First-principles data

Formula & Space group & Case & observed & Theory & Remark & Result \\
\hline
Fe$_2$CoNi & P2/m, monoclinic & - & - & DFT (PBE) & - & E$_{form}$ 0.00 eV/atom \\
monoclinic AuAlSb4O12 & P2/m & biaxial ε∥ = -0.8%, (010) plane & - & PET-MAD-S 1.6 (machine-learned potential) & - & ΔE vs. the undeformed cell 0.930 meV per atom; ⟨σ$_∥$⟩ (tension positive) -1.504 GPa \\
NbWMo$_2$S$_8$ & P3m1, trigonal & uniaxial [1$\bar{1}$00] strain of +0.75% & - & PBE+D3(BJ) & - & ΔE vs. the undeformed cell 0.561 meV per atom; uniaxial stress (tension positive) 1.509 GPa \\
L12 ScIr$_3$ & Pm$\bar{3}$m, cubic & - & - & DFT (PBE) & - & average DOS within approximately ±0.2 eV of the Fermi level 1.060 states/eV per atom; mean Fermi velocity ⟨v$_F$⟩ 3.875 10⁵ m/s \\
ScInAl$_2$N$_4$ & I$\bar{4}$, tetragonal & - & - & LAK & - & theoretical minimum direct band gap 3.477 eV \\
SnSi$_4$C$_5$ & R3m, rhombohedral & - & - & PET-MAD-S 1.6 (machine-learned potential) & - & E$_{form}$ -0.01 eV/atom \\
CdSnO2 & Imma & - & - & PBE+D3(BJ) & - & lattice parameter a 5.556 Å; b 5.852 Å; cell length c 8.389 Å; density 6.408 g cm⁻³; avg. NN distance r$_{NN}$ 2.216 Å \\
Li$_2$TaNbO$_6$ & R3, rhombohedral & biaxially strained by +2.25% in the (11$\bar{2}$0) plane & - & DFT (PBEsol) & - & hole effective mass m$_h$* harmonically averaged over directions 1.769 m_0; ΔE vs. the undeformed cell 7.912 meV per atom; ⟨σ$_∥$⟩ (tension positive) 5.524 GPa \\
Mn$_3$Ge & Pm$\bar{3}$m, cubic & - & - & DFT (PBEsol) & - & lowest zone-center optical phonon frequency (negative if imaginary) 183.2 1/cm \\
Cd$_3$ZnTe$_4$ & P$\bar{4}$3m, cubic & - & - & DFT-LDA & - & Hill-averaged shear modulus G$_H$ 15.65 GPa; polycrystalline Young's modulus (Hill) 42.48 GPa; c$_{11}$ 62.25 GPa; c$_{12}$ 43.03 GPa; c$_{44}$ 21.71 GPa \\
Al$_2$NP & P3m1, trigonal & biaxially strained by -4.5% in the (0001) plane & - & DFT (PBE) & - & lattice parameter a 3.330 Å; cell length c 5.931 Å; density 2.884 g cm⁻³; avg. NN distance r$_{NN}$ 2.010 Å; smallest first-neighbour distance of aluminum 1.908 Å; maximum distance from Al to its first-shell neighbors 1.995 Å \\
MoC & P3m1, trigonal & biaxially strained by +1.5% in the (0001) plane & - & DFT-LDA & doubtful & ΔE vs. the undeformed cell 10.02 meV per atom \\
Fe$_7$Ni & Im$\bar{3}$m, cubic & - & - & MACE-MPA-0 (machine-learned potential) & - & atomic volume 11.8 Å³/atom \\
BiSbSeTe$_2$ & - & nanosheet, in-plane ε$_{xx}$ = ε$_{yy}$ = +3% & - & DFT (PBEsol) & - & average electron effective mass 0.08 m_0 \\
Sr$_2$PbTiO$_6$ & P4/mmm, tetragonal & - & - & SevenNet-0 (machine-learned potential) & - & E$_{form}$ -2.38 eV/atom \\
TiBrCl & P4/nmm, tetragonal & - & - & DFT (PBEsol) & - & net spin moment 0.67 Bohr magnetons per atom \\
Ti$_2$PtNiSi$_4$ & Pm, monoclinic & - & - & MS2 & doubtful: it includes the strain energy of another functional's geometry & E$_{form}$ -0.36 eV/atom \\
InGa$_3$O$_6$ & Cm, monoclinic & (010) plane strained biaxially by +1%, remaining dimensions unchanged & (In0.25Ga0.75)2O3 (alloy): band gap 4.55 eV (film) & HSE06@PBE & - & theoretical band gap 3.15 eV \\
Cs2LiInI6 & P4/mmm & - & - & revPBE+D3(BJ) & doubtful & average DOS within approximately ±0.2 eV of the Fermi level 0.236 states/eV per atom \\
Ti5CN4 & C2/m & - & - & MACE-MPA-0 (machine-learned potential) & - & lowest zone-center optical phonon frequency (negative if imaginary) 176.3 1/cm \\
CaB6 & Pm-3m & on the lattice of LaB6 & unstrained CaB6 (Pm-3m): Young's modulus 451.11 GPa (293 K) & AM05 & - & Hill-averaged shear modulus G$_H$ 84.35 GPa; polycrystalline Young's modulus (Hill) 213.7 GPa; c$_{11}$ 440.5 GPa; c$_{12}$ 8.82 GPa; c$_{44}$ 39.49 GPa; VRH Poisson's ratio 0.267 \\
Au & Fm-3m & - & bulk modulus 180 GPa (fcc) & revPBE & - & bulk elastic modulus 127 GPa \\
WC-type NbN & P-6m2 & - & - & DFT (PBE) & - & average DOS within approximately ±0.2 eV of the Fermi level 0.121 states/eV per atom \\
LaLuO$_3$ & P3m1, trigonal & - & - & DFT (PBEsol) & without LO-TO splitting & top zone-centre optical mode 517 1/cm \\
CoFe & Pm$\bar{3}$m, cubic & ε = +3% along [111], all other strain components zero & unstrained CoFe (Pm-3m): ordered moment 2.9 μB (for Fe, ordered alloy, neutron diffraction and magnetometer) & RPBE & - & average DOS within approximately ±0.2 eV of the Fermi level 0.628 states/eV per atom; spin polarisation near the Fermi level -53.49 %; largest on-site spin moment 2.917 Bohr magnetons \\
Y$_2$Ni$_3$Ga$_9$ & Cmcm, orthorhombic & - & - & DFT (PBE) & - & largest on-site spin moment 0.000 Bohr magnetons \\
NaIO$_2$H$_2$ & Cmcm, orthorhombic & - & - & DFT-LDA & doubtful & average electron effective mass 0.71 m_0 \\
Co$_2$TiAl$_4$ & Cm, monoclinic & uniaxial [001] strain of -1.5% & - & DFT (PBEsol) & - & atomic volume 13.2 Å³/atom \\
Gd$_2$CoGe$_2$ & C2/m, monoclinic & - & - & PBE+U & - & largest on-site spin moment 7.050 Bohr magnetons \\
Na$_2$CuBr$_3$ & P$\bar{3}$m1, trigonal & - & - & GW (G0W0 from PBE) & - & theoretical minimum direct band gap 2.892 eV \\
HfZrGe$_2$O$_8$ & P2, monoclinic & - & - & r2SCAN meta-GGA & doubtful: it includes the strain energy of another functional's geometry & E$_{form}$ -2.72 eV/atom \\
NbRuCN & P3m1, trigonal & - & - & DFT (PBE) & - & E$_{form}$ -0.12 eV/atom \\